Computed values

[DFT-r2SCAN] rhombohedral Ti9Ta11Ge8C16 in R-3m: density ρ = 9.54 g/cm³, energy relative to competing phases = 29 meV per atom, E_coh = 7.14 eV atom⁻¹, Fermi-level density of states = 0.29 per eV per atom
[DFT-r2SCAN] NaHf5S8 in P2/m: density ρ = 6.69 g/cm³, energy relative to competing phases = 63 meV per atom, E_coh = 5.73 eV atom⁻¹, Fermi-level density of states = 0.48 per eV per atom
[DFT-r2SCAN] B3AsP2 in Cc: density ρ = 3.81 g/cm³, energy relative to competing phases = 15 meV per atom, E_coh = 5.05 eV atom⁻¹
[DFT-r2SCAN] trigonal Sc8InSe3S9 in P-3m1: density ρ = 3.25 g/cm³, energy relative to competing phases = 85 meV per atom, E_coh = 5.23 eV atom⁻¹, Fermi-level density of states = 0.31 per eV per atom
[DFT-r2SCAN] triclinic BaSr8Mo3O18 in P1: density ρ = 5.43 g/cm³, energy relative to competing phases = 1 meV per atom, E_coh = 5.68 eV atom⁻¹
[r2SCAN+U] tetragonal SrCu2O4 in I4_1/a: density ρ = 5.51 g/cm³, energy relative to competing phases = -37 meV per atom
[r2SCAN+rVV10] trigonal NdAgCl4 in P3: density ρ = 4.85 g/cm³, energy relative to competing phases = 19 meV per atom
[DFT-r2SCAN] monoclinic Li2HgSiO4 in Pc: density ρ = 5.57 g/cm³, energy relative to competing phases = 36 meV per atom, E_coh = 4.57 eV atom⁻¹
[r2SCAN+U] hexagonal Ba2ZnNiO5 in P-62m: density ρ = 5.98 g/cm³, energy relative to competing phases = 66 meV per atom
[r2SCAN+rVV10] trigonal SrCu2SiSe4 in P3_121: density ρ = 5.06 g/cm³, energy relative to competing phases = 11 meV per atom, E_coh = 4.10 eV atom⁻¹
[rev-vdW-DF2] monoclinic molybdenum(VI) sulfide in P2_1/m: density ρ = 4.58 g/cm³, energy relative to competing phases = 312 meV per atom, Fermi-level density of states = 0.60 per eV per atom
[DFT-r2SCAN] monoclinic Ba12BiV7O32 in Cm: density ρ = 5.37 g/cm³, energy relative to competing phases = 17 meV per atom, E_coh = 5.88 eV atom⁻¹
[DFT-r2SCAN] rhombohedral Hf9N8Te8 in R-3m: density ρ = 9.16 g/cm³, energy relative to competing phases = 63 meV per atom, E_coh = 5.92 eV atom⁻¹, Fermi-level density of states = 0.19 per eV per atom
[DFT-r2SCAN] monoclinic Ni5Pd4 in C2/m: density ρ = 10.35 g/cm³, energy relative to competing phases = 46 meV per atom, E_coh = 4.38 eV atom⁻¹, Fermi-level density of states = 0.78 per eV per atom
[DFT-r2SCAN] orthorhombic BaAgCuSe2 in Pnma: density ρ = 6.50 g/cm³, energy relative to competing phases = -1 meV per atom, E_coh = 3.82 eV atom⁻¹
[DFT-r2SCAN] monoclinic PbCu23GeAs7S32 in Cm: density ρ = 4.58 g/cm³, energy relative to competing phases = 66 meV per atom, E_coh = 3.56 eV atom⁻¹, Fermi-level density of states = 0.28 per eV per atom
[DFT-r2SCAN] Gd3ErTi4O14 in R-3m: density ρ = 6.72 g/cm³, energy relative to competing phases = 1 meV per atom
[r2SCAN+rVV10] monoclinic La6As2Te3Se in C2/m: density ρ = 6.39 g/cm³, energy relative to competing phases = 2 meV per atom, E_coh = 5.44 eV atom⁻¹, Fermi-level density of states = 0.42 per eV per atom
[DFT-r2SCAN] V2CSe2 in P-3m1: density ρ = 5.83 g/cm³, energy relative to competing phases = 118 meV per atom, E_coh = 5.14 eV atom⁻¹, Fermi-level density of states = 0.20 per eV per atom
[DFT-r2SCAN] Ni9Pd2B10 in Pm-3m: density ρ = 7.41 g/cm³, energy relative to competing phases = 87 meV per atom, E_coh = 5.50 eV atom⁻¹, Fermi-level density of states = 0.44 per eV per atom
[r2SCAN+U] orthorhombic CoMnO2 in Pna2_1: density ρ = 4.80 g/cm³, energy relative to competing phases = 17 meV per atom
[DFT-r2SCAN] pseudocubic Si3P4 in P-43m: density ρ = 2.64 g/cm³, E_coh = 4.08 eV atom⁻¹
[DFT-r2SCAN] hexagonal Sc3GeS2 in P6_322: density ρ = 3.93 g/cm³, E_coh = 5.36 eV atom⁻¹, Fermi-level density of states = 0.42 per eV per atom
[r2SCAN+rVV10] tetragonal LiHgI3 in I-4: density ρ = 5.40 g/cm³, energy relative to competing phases = 34 meV per atom, E_coh = 2.06 eV atom⁻¹
[r2SCAN+rVV10] monoclinic thallium(I) metavanadate in P2_1/m: density ρ = 6.24 g/cm³, E_coh = 5.27 eV atom⁻¹ [measured: TlVO3 (Pbcm): density 6.09 g/cm³ (290 K)]
[DFT-HSE06] BaMo6O12 in I4/m: density ρ = 6.64 g/cm³
[DFT-r2SCAN] orthorhombic VNiPt in Imm2, NSP calculation: density ρ = 13.15 g/cm³, E_coh = 5.45 eV atom⁻¹, Fermi-level density of states = 0.772 per eV per atom
[DFT-r2SCAN] orthorhombic K2PdSb2 in Cmcm: density ρ = 4.31 g/cm³, energy relative to competing phases = -22 meV per atom, E_coh = 2.77 eV atom⁻¹
[r2SCAN+rVV10] cubic Na3TaSe4 in I-43m: density ρ = 4.64 g/cm³, energy relative to competing phases = 23 meV per atom, E_coh = 3.96 eV atom⁻¹
[DFT-r2SCAN] CuAu in I41/amd: density ρ = 14.77 g/cm³, energy relative to competing phases = 21 meV per atom, E_coh = 3.69 eV atom⁻¹, Fermi-level density of states = 0.28 per eV per atom [measured: CuAu (tetra-auricupride, P4/mmm): density 15.03 g/cm³]
[DFT-r2SCAN] tetragonal Sc2OsSi2 in P4/mbm: density ρ = 6.80 g/cm³, energy relative to competing phases = 29 meV per atom, E_coh = 5.96 eV atom⁻¹, Fermi-level density of states = 0.50 per eV per atom
[rev-vdW-DF2] FeOCl-type titanium nitride iodide: density ρ = 5.01 g/cm³, energy relative to competing phases = 30 meV per atom